| Crystal | Space group | Theory | Density of states at the Fermi level [per eV per atom] |
|---|---|---|---|
| orthorhombic ScZr₂Si₃ | Cmcm | PBE | 0.52 |
| orthorhombic LaMnO₃ | Pnma | r2SCAN | 0.10 |
| VMnRh2 | Fm-3m | r2SCAN | 0.71 |
| tetragonal SrMnO₄ | I4₁/amd | r2SCAN | 0.571 |
| ThTi2N4 | Cmmm | r2SCAN | 0.164 |
| KCo4O8 | I4/m | r2SCAN | 0.173 |
| Ag5Pb2O6 | C2/m | r2SCAN | 0.18 |
| tetragonal Zn₄TlAs₃ | P4/mmm | r2SCAN+rVV10 | 0.031 |